formula & space group & case & theory & remark & result \\
\hline
a-InGaO (In:Ga = 1:2) & - & Ga atom (bonded to 5 O; 3.41 Å from the defect) at an O vacancy holding two H (charge 0; as two H on metals; the missing O was bonded to 1 In and 2 Ga; nearest metals Ga at 1.9 Å, In at 2.4 Å, In at 3.1 Å, Ga at 3.3 Å and Ga at 3.4 Å) & r²SCAN & such values missed their lab check; a learned potential made the glass; includes a lasting rearrangement of the glass & quadrupole coupling C_Q of ⁷¹Ga -14.6 MHz; field-gradient asymmetry η 0.62 \\
bare α-quartz SiO2(0001), closed by siloxane bridges & - & band of the antisymmetric Si-O stretch of O bonded to Hf and two Si (the higher in wavenumber of 2 such; one mode per cell) at the reacting site after the step HfCl4 → HfCl3* + Cl*, computational cell 1.4 nm² in area & r2SCAN+rVV10 & such values missed their lab check in r2SCAN+rVV10; the product may have lower forms & harmonic wavenumber 1071 cm-1 \\
Ta3N5 & Cmcm & point defect Sb_Ta, site 8f (6 N, ⟨d⟩ = 2.09 Å), Δμ(Sb) = 0 eV, Δμ(Ta) = -1.68 eV & r2SCAN with HSE06 band edges & not checked against measurements & formation energy with Fermi level at valence band top (charge +2) 4.26 eV; formation energy with Fermi level at valence band top (charge 0) 3.68 eV; formation energy with Fermi level at valence band top (charge -2) 8.33 eV; formation energy with Fermi level in mid gap 3.68 eV \\
amorphous InGaZnO4 & - & Ga atom (neighbours O at 1.83, 1.85, 1.86 and 1.87 Å; nearest metal Zn at 2.88 Å; 3.97 Å from the defect) at interstitial H (charge +1; as a hydroxyl; nearest metals In at 2.6 Å, Ga at 2.7 Å, Zn at 2.7 Å, Zn at 2.8 Å and Ga at 3.0 Å) & r²SCAN & not checked against measurements; a learned potential made the glass; without the cell's charged background, about 0.2 eV higher per unit of positive charge; with the core hole its sign may differ & initial-state Ga 1s binding-energy shift (relative to its element's mean in the defect-free film) -0.21 eV; initial-state Ga 1s binding-energy shift (relative to the same atom without the defect) 0.23 eV \\
θ-Al2O3 & - & Mg_Al-H_i pair, lowest formation energy configuration for each q & HSEsol & the pair may not be bound; not checked against measurements & lowest principal value of the elastic dipole (positive if it expands the crystal) (charge -2, Fermi level at the valence band top) 12.3 eV; middle principal value of the elastic dipole (positive if it expands the crystal) (charge -2, Fermi level at the valence band top) 13.1 eV; highest principal value of the elastic dipole (positive if it expands the crystal) (charge -2, Fermi level at the valence band top) 17.9 eV \\
hcp Ru(11-20) surface with a single S adatom per surface supercell & - & cell cross-section parallel to the surface: 80 Å² & r²SCAN & - & mean Ru-S bond length between added atoms and the substrate 2.49 Å \\
the reaction Co(iPr-dad)2(g) + Al(CH3)3(g) → CoAl(s) + 5 CH3CCH(g) + 4 HCN(g) + 17/2 H2(g) & - & iPr-dad: 1,4-diisopropyl-1,4-diazabutadiene & RPBE//rev-vdW-DF2 & this method missed its lab check, putting depositions too far uphill & electronic reaction energy 14.80 eV; reaction free energy with each gas at 1 bar (200 °C) 1.67 eV; reaction free energy with each gas at 1 bar (300 °C) -0.57 eV; reaction free energy with each gas at 1 bar (400 °C) -2.82 eV \\
a Ga dangling bond (backed by three N) near the interface of Si3N4 on the polar faces of Al0.25Ga0.75N & - & 0.6 Å into the Al0.25Ga0.75N from interface 1, the metal face, (0001), of Al0.25Ga0.75N against Si3N4, total charge 0, reaction: Ga• + H2O → Ga-OH + H & r²SCAN & one path at one site in one model; the bonds that change differ from those named; a higher saddle may be missing; the products have a lower arrangement; not checked against measurements & reverse barrier 0.81 eV \\
dissociative electron attachment to gas-phase AsHBr yielding AsH⁻ + Br & - & - & CCSD(T)//ωB97X-D3(BJ) & not checked against measurements & thermochemical threshold energy at 0 K 1.47 eV \\
gaseous GaH3(NMe3)⁻ & - & doublet, in loosely held pieces, anion of: trihydrido(trimethylamine)gallium & ωB97X-D3(BJ) & the ion is at best metastable & zero-point energy 3.770 eV \\
ZrO2(-111) (monoclinic, hydroxylated, 4.5 bridging OH/nm²) & - & band of the rock of CH3 bonded to Si (mixed with the antisymmetric Si-C stretch of CH3 bonded to Si; the 2nd highest in wavenumber of 3 such; 2 modes per cell) at the reacting site after the step O-H* + SiMe3(NMe2) → O-SiMe3* + HNMe2, computational cell 1.3 nm² in area & r2SCAN+rVV10 & such values missed their lab check in r2SCAN+rVV10; the product may have lower forms & harmonic wavenumber (intensity-weighted mean) 757 cm-1; harmonic wavenumber with D in place of H 620 cm-1 \\
amorphous Ga-Zn oxide (Ga:Zn = 1:1) & - & Zn atom (bonded to 5 O at 1.93 to 2.40 Å), defect-free, quenched sample 1 & LAK on r2SCAN geometries & such values missed their lab check; a learned potential made the glass; the sign means little, as η is near 1 & quadrupole coupling C_Q of ⁶⁷Zn 16.0 MHz \\
clean Cu(111) surface & - & O atom (in OS; bonded to S, and to Cu of the surface) of reacted SOCl2 (split into OS (on Cu) and 2 × Cl (on Cu)), surface coverage 1.14 nm⁻² & r2SCAN ΔSCF on r2SCAN+rVV10 geometries & other products may be lower & core-level O 1s binding energy (from the Fermi level, calibrated to one measured line) 529.44 eV \\
bare NiSi(010), in the setting Pnma, whose b is the shortest axis & - & Cl atom (bonded to Mo) of intact adsorbed MoCl5, coverage 0.89 per nm² & r2SCAN ΔSCF on r2SCAN+rVV10 geometries & its lab check passed, but had no case like this; the thin slab distorts; the surface is metastable, as it has a lower form; partly dissociated, with a bond stretched by over 18%; at best metastable, as a reacted form is lower; a charge-transfer final state, so the main line may lie higher & core-level Cl 2p3/2 binding energy (from the Fermi level, calibrated to one measured line) 197.62 eV \\
hydroxylated anatase TiO2(001) (4.7 terminal OH per nm²) with adsorbed SiH2 & - & molecularly adsorbed at 0.78 per nm² & r2SCAN+rVV10 & the gap nearly closes, so it's sensitive to the cell and method; the real surface's reconstruction is left out; a bond of the surface opens & net Bader charge on the adsorbate 1.68 e; vacuum level shift on adsorption -1.12 eV \\
Zr2Si & I4/mcm & random distribution of silicon vacancies, c = 6.2/100 per lattice site, or 19% relative to Si sites only, static ions, directional average & r2SCAN + Kubo-Greenwood on PBEsol geometries & not checked against measurements & residual resistivity 99.3 μΩ cm; residual resistivity per defect concentration 16 μΩ cm per % of sites \\